When Sn_Y in cubic Y₂O₃ (charge 0, spin 1/2, on the Y site with 6 O at a mean 2.28 Å, about S6 symmetry, nucleus: Y with 6 O at 2.25 to 2.33 Å, 4.0 Å from the atom with the most spin, mean of 6 alike) is calculated with DD-PBE0 on HSE06 geometries (remark: this charge is never the stable one; the isotropic part lacks core polarization), the isotropic HFCC of ⁸⁹Y is -3.36 MHz and the A_dip(⁸⁹Y) (A∥ = A_iso + 2A_dip) is -0.28 MHz.